| Formula | System | Theory | Remark | Quadrupole coupling C_Q of ¹⁷O [MHz] |
|---|---|---|---|---|
| melt-quenched amorphous InGaZnO4 (quench rate 3 K/ps) | O atom (bonded to 2 In and 1 Ga; 2.57 Å from the defect) at an O vacancy holding one H (charge -1; as H on metal; the missing O was bonded to 1 In and 2 Ga; nearest metals Ga at 1.6 Å, In at 1.6 Å, Ga at 2.2 Å, In at 3.1 Å and Ga at 3.6 Å) | HSE06 on r2SCAN geometries | such values missed their lab check; a learned potential made the glass; metals trap two of the electrons, and in HSE06 such forms are almost never as stable as charge +1 | 5.85 |